{"compound": "hydroxylated α-cristobalite SiO2(101) (single silanols, 4.9 OH/nm²)", "system": "band of the O-H stretch of OH bonded to Si (one mode per cell) at the reacting site after the step O-HfCl3* + iPrOH → O-HfCl2(OiPr)* + HCl (earlier: HfCl4 binds at O-H and loses Cl as HCl), 1.6 nm² cell", "method": "rev-vdW-DF2", "remark": "the product may have lower forms", "average length of the stretching bonds [Å]": 0.974}
{"compound": "hydroxylated α-Al2O3(0001), with 15.3 bridging OH per nm²", "system": "band of the O-H stretch of hydrogen-bonded OH bonded to two Al (one mode per cell) at the reacting site after the step O-SiMe3* + Al2Me6 → O-Al2Me5* + SiMe4 (earlier: SiMe3(NMe2) binds at O-H and loses NMe2 as HNMe2), 1.4 nm² cell", "method": "rev-vdW-DF2", "remark": "the product may have lower forms", "average length of the stretching bonds [Å]": 0.979}
{"compound": "clean Si(100)-p(2×2) with buckled dimers", "system": "band of the antisymmetric Si-C stretch of CH3 bonded to Si (mixed with the rock of CH3 bonded to Si; the lower in wavenumber of 2 such; one mode per cell) at the reacting site after the step SiMe3Cl → SiMe3* + Cl*, 1.2 nm² cell", "method": "rev-vdW-DF2", "remark": "the product may have lower forms", "average length of the stretching bonds [Å]": 1.887}
{"compound": "bare Ru(0001)", "system": "band of the symmetric Ru-F stretch of F bonded to three Ru (2 modes per cell) at the reacting site before the step WF4* → WF3* + F* (earlier: WF6 dissociates at its bond to F, then the fragment gives F to the face), 1.0 nm² cell", "method": "DFT (PBEsol)", "average length of the stretching bonds [Å]": 2.239}